Calculated properties

MgPd5Te (space group P4/mmm), neutral Pd-on-Te antisite, 28-atom cell, from the pure elements by DFT-HSE06 (remark: doubtful: it includes the strain energy of another functional's geometry) -> defect formation energy 3.18 eV
In3Cu (space group P2_1/m, #11), (010) surface plane, 3.9 Å slab by DFT-HSE06 (remark: doubtful) -> density of states within about 0.2 eV of the Fermi level 0.761 states/eV per atom